With r2SCAN, we obtain for arsenopyrite-type FeAsTe a strain ε at the optimal simple lattice match with InP(001) of 3.8 %.